First-principles data

crystal	space group	case	theory	remark	result
hydroxylated m-HfO2(-111) with 2.3 terminal and 2.3 bridging OH groups per nm²	-	gain peak (mostly the O-H stretch of hydrogen-bonded OH bonded to two Hf; the lower in wavenumber of 2 such) in the infrared difference spectrum (after less before, reacting groups only, field normal to the surface, 20 cm-1 line width) of the step O-H* + MoF6 → O-MoF5* + HF, simulation cell of 1.3 nm²	r2SCAN+rVV10	such values missed their lab check in r2SCAN+rVV10; other bonds also changed, which the equation doesn't show; the product may have lower forms	ν̃_harm 3191 cm^-1
cubic ZnTe	-	H_{i}-H_{i} complex, charge 0, nearly D2d symmetry, local vibrational mode: the 3rd highest of 4, mainly a rattling of the whole H2 molecule	HSE06 at r2SCAN's lattice	-	harmonic vibrational frequency (64-site supercell, single k-point) 530 cm^-1
β-Si3N4(0001) with 6.0 NH2 and 6.0 NH per nm²	-	band of the scissor of CH2 bonded to C and N (mixed with the antisymmetric deformation of CH3 bonded to C; the lower in wavenumber of 2 such; one mode per cell) at the reacting site before the step N-Hf(NH2)(NEtMe)2* + NH3 → N-Hf(NH2)2(NEtMe)* + HNEtMe (earlier: Hf(NEtMe)4 binds at N-H and loses NEtMe as HNEtMe, then NH3 replaces the grafted group's NEtMe with NH2, releasing HNEtMe), 1.5 nm² cell	rev-vdW-DF2	such values missed their lab check in r2SCAN+rVV10	ν̃_harm 1419 cm^-1
α-cristobalite SiO2(101) slab bearing 4.9 single silanols (≡Si-OH) per square nanometer of surface	-	band of the O-H stretch of OH bonded to Si (one mode per cell) at the reacting site before the step Zr-O-H* + HfCl4 → Zr-O-HfCl3* + HCl (earlier: ZrCl4 binds at O-H and loses Cl as HCl, then H2O replaces the grafted group's Cl with OH, releasing HCl (three times)), simulation cell of 1.6 nm²	rev-vdW-DF2	such values missed their lab check in r2SCAN+rVV10	ν̃_harm 3653 cm^-1
hydroxylated α-Al2O3(0001) surface with 15.3 bridging OH groups per nm²	-	band of the Hf-Cl stretch of Cl bonded to Hf (one mode per cell) at the reacting site before the step O-H* + (O)2HfCl2* → (O)3HfCl* + HCl (earlier: HfCl4 binds at O-H and loses Cl as HCl, then the grafted group loses Cl as HCl to another O-H), simulation cell of 1.4 nm²	r2SCAN+rVV10	such values missed their lab check in r2SCAN+rVV10; less sure, as it couples to atoms that were held	ν̃_harm 329 cm^-1; harmonic vibrational frequency upon H-to-D isotopic substitution 328 cm^-1
wurtzite GaN	P63mc	P on N's site next to a vacancy of N, charge -1, Cs symmetry, local vibrational mode: the 2nd highest of 3, in a phonon gap	DFT (r2SCAN)	its lab check passed, but had no case like this	ν_harm 441 cm^-1
H-passivated Si(100)-2×1 surface made up of H–Si–Si–H dimers	-	band of the C-C stretch of CH3 bonded to C (the 3rd highest in wavenumber of 3 such; 2 modes per cell) at the reacting site after the step Si-H* + Mo(NtBu)2(NMe2)2 → Si-Mo(NtBu)2(NMe2)* + HNMe2, simulation cell of 1.2 nm²	rev-vdW-DF2	the product may have lower forms	harmonic vibrational frequency (intensity-weighted average) 793 cm^-1
zinc-blende ZnSe	-	Al_{Zn}-V_{Zn} complex, charge -1, Cs symmetry, local vibrational mode: the highest of 3, mainly a stretch of Se-Al	HSE06 at r2SCAN's lattice	-	harmonic vibrational frequency (64-site supercell, single k-point) 389 cm^-1
2H-WS2	P63/mmc	N on S's site, 2H polytype, at the measured lattice, charge -1, C3v symmetry, local vibrational mode: the 2nd highest of 3, 2-fold degenerate	DFT (PBEsol)	-	ν_harm 581 cm^-1
zinc-blende ZnS	-	V_{Zn}-H_{i} complex, charge -1, C3v symmetry, local vibrational mode: the 3rd highest of 3, mostly of atoms other than the defect's H, 2-fold degenerate, in a phonon gap	DFT (r2SCAN)	its lab check passed, but had no case like this	ν_harm 255 cm^-1; harmonic vibrational frequency (64-site supercell, single k-point) 258 cm^-1; harmonic frequency with the defect's H replaced by D 249 cm^-1
W(110) (clean)	-	band of the twist of CH2 bonded to C and S (mixed with the rock of CH3 bonded to C; one mode per cell) at the reacting site after the step EtSH → SEt* + H* (EtSH dissociates at a bond to H), simulation cell of 1.1 nm²	DFT (PBEsol)	such values missed their lab check in r2SCAN+rVV10; the product may have lower forms	ν̃_harm 959 cm^-1
ordered Hf0.5Zr0.5O2	Pc	C_{O}-C_{O} complex, polar orthorhombic phase, Hf and Zr in alternate (001) planes, charge +4, at a 4-fold site of O, C1 symmetry, local vibrational mode: the highest of 4, shared by the defect's C and C	HSE06 at r2SCAN's lattice	its lab check passed, but had no case like this; the structure may be metastable in r2SCAN	ν_harm 1529 cm^-1
Ru(0001) (clean)	-	band of the symmetric N-C stretch of CH3 bonded to N (4 modes per cell) at the reacting site after the step Ti(NMe2)4 → Ti(NMe2)3* + NMe2*, simulation cell of 1.0 nm²	r2SCAN+rVV10	such values missed their lab check in r2SCAN+rVV10; the product may have lower forms	harmonic vibrational frequency (intensity-weighted average) 949 cm^-1; harmonic vibrational frequency upon H-to-D isotopic substitution 825 cm^-1
bare Mo(110)	-	band of the in-plane vibration of H bonded to three Mo (the higher in wavenumber of 2 such; one mode per cell) at the reacting site before the step Et* + H* → C2H6 (earlier: C2H6 dissociates at a bond to H), 1.1 nm² cell	rev-vdW-DF2	such values missed their lab check in r2SCAN+rVV10	ν̃_harm 847 cm^-1
wurtzite AlN	-	C_{Al} defect, charge 0, Cs symmetry, local vibrational mode: the highest of 3	DFT (r2SCAN)	-	ν_harm 971 cm^-1; harmonic wavenumber ν̃ with the defect's carbon-12 atom replaced by carbon-13 946 cm^-1
Ir(111) (clean)	-	band of the antisymmetric Mo-O stretch of O bonded to Ir and Mo (one mode per cell) at the reacting site after the step MoO2Cl2 → MoO2Cl* + Cl*, simulation cell of 1.0 nm²	r2SCAN+rVV10	such values missed their lab check in r2SCAN+rVV10; the product may have lower forms	ν̃_harm 783 cm^-1